| compound | symmetry | functional | remark | highest phonon wavenumber at q = 0 (without LO–TO splitting) [cm^-1] |
|---|---|---|---|---|
| ZnO2 | #205 | BLYP | without LO-TO splitting | 794 |
| Hf2TiAl | P4/mmm | rev-vdW-DF2 | without LO-TO splitting | 283 |